First-principles data

At the r2SCAN+rVV10 level, an isolated slab with 6 metal-atom layers built from bulk P21/c Hf0.5Zr0.5O2 in the (100) orientation (interleaved Hf and Zr planes, top and bottom surfaces each with 2 HCl adsorbed per 27 Å² cell) (remark: not checked against measurements; sensitive to the arrangement of H; the k-mesh can miss a band edge) shows an electron affinity measured from the bulk E_C to the mean of the two surface vacuum levels of 4.36 eV.

According to one-shot HSE06 on r2SCAN+rVV10 orbitals and geometries, an isolated slab with 8 metal-atom layers built from bulk ferroelectric Pca21 ZrO2 in the (011) orientation (P_s along c, 2 × (OH⁻ on the + face, H⁺ on the − face) adsorbed per cell of area 38 Å²) (remark: not checked against measurements; sensitive to the arrangement of H; the k-mesh can miss a band edge) has an electron affinity E_vac − E_C (bulk E_C, surface with positive bound polarization charge) of 1.00 eV and a bulk-referenced electron affinity (negative polarization face) of 0.44 eV.